Calculated properties

According to r²SCAN+rVV10, Pd/Re(0001) (single adatom) has a shortest interatomic distance to Re at the top of the lowest hopping barrier of 2.55 Å, an adatom height at the transition state of the easiest hop, relative to the clean surface's outermost atom of 2.13 Å, a Bader charge at the saddle point for the most favorable hop of -0.27 e and an adatom local spin magnetic moment, magnitude, by Hirshfeld analysis at the saddle of the minimum-barrier hop of 0.00 μ_B.